Calculated properties

According to rev-vdW-DF2, a (11-20)-oriented rhombohedral In5P3As2 surface in R3m, no. 160 (8.4 Å thick layer) (remark: doubtful: it includes the strain energy of another functional's geometry) has a surface energy of 0.65 J/m2.
According to PBEsol, a (11-20)-oriented trigonal CdZnO2 surface in P3m1, no. 156 (5.1 Å thick layer) has a surface energy of 0.81 J/m2.
At the PBEsol level, a (11-20)-oriented trigonal HfZrTiN3 surface in P3m1, no. 156 (4.7 Å thick layer) shows a surface energy of 3.02 J/m2.
According to PBEsol, the (100) surface of ZrTiSi2 in Pmn21 (3.7 Å film) has a surface energy of 2.14 J/m2.
According to SevenNet-0 (machine-learned potential), the (100) surface of Ga3Al2AsSb4 in Imm2 (8.6 Å film) has a surface energy of 0.41 J/m2.
At the PBEsol level, a (11-20)-oriented hexagonal titanium monosulfide surface in P-6m2, no. 187 (6.4 Å thick layer) shows a surface energy of 1.93 J/m2.
According to PBEsol, a (10-10)-oriented wurtzite aluminum phosphide surface (16.7 Å thick layer) has a surface energy of 0.88 J/m2.
At the MACE-MPA-0 (machine-learned potential) level, a (1 1 1)-oriented cubic lithium oxide surface in Fm-3m, no. 225 (10.6 Å thick layer) shows a surface energy of 0.43 J/m2.
At the PBEsol level, the (100) surface of Pt2Ni3 in C2/m (11.2 Å film) (remark: doubtful: it includes the strain energy of another functional's geometry) shows a surface energy of 2.83 J/m2.
According to LDA, a (1 1 0)-oriented orthorhombic AuCuAl4 surface in Cmme, no. 67 (6.6 Å thick layer) (remark: doubtful: it includes the strain energy of another functional's geometry) has a surface energy of 1.11 J/m2.
According to PBE, a (1 0 0)-oriented orthorhombic Cu2CoO3 surface in Pmmn, no. 59 (7.6 Å thick layer) (remark: not the ground state) has a surface energy of 0.54 J/m2.
At the SevenNet-l3i5 (machine-learned potential) level, a (1 0 0)-oriented orthorhombic MgZnO2 surface in Pmn21, no. 31 (6.5 Å thick layer) shows a surface energy of 1.09 J/m2.